Simulation summary

Compound  Method  Remark  Splitting to the next level [meV]
strained Si (ε = +0.4%) with Ga concentration 1×10¹⁵ cm⁻³  VASP (r²SCAN)  the next with an even envelope  29.6
+0.6%-strained GaAs with Ge impurities at a density of 7.5×10¹⁴ cm⁻³  VASP (r²SCAN)  the next with an even envelope  19.1
silicon containing 1×10¹⁷ boron atoms per cubic centimeter at a strain of −0.55%  VASP (PBEsol)  the next with an even envelope  15.3
InP subjected to +0.6% strain with Ge impurities at a density of 1×10¹³ cm⁻³  VASP (r²SCAN)  the next with an even envelope  29.6
InP (dopant: Cd, dopant density: 1.2×10¹⁵/cm³, applied strain: +0.56%)  VASP (r²SCAN)  the next with an even envelope  26.4
GaP with 1×10¹³ cm⁻³ Mg at +0.42% strain  VASP (r²SCAN)  the next with an even envelope  24.2
+0.53%-strained InP with Zn impurities at a density of 9×10¹⁴ cm⁻³  VASP (r²SCAN)  the next with an even envelope  24.6
InP with 1.8×10¹⁴ cm⁻³ Mg at −0.165% strain  effective-mass theory with HSE06 parameters and dopant level  the next with an even envelope  6.70
+0.315%-strained GaAs with Cd impurities at a density of 1.3×10¹⁴ cm⁻³  VASP (PBEsol)  the next with an even envelope  10.4
Si with 5×10¹⁶ cm⁻³ Bi at −0.2% strain  VASP (r²SCAN)  the next with an even envelope  20.8
Cd-doped GaP (3×10¹⁶ cm⁻³) under +0.6% strain  effective-mass theory with HSE06 parameters and dopant level  the next with an even envelope  35.1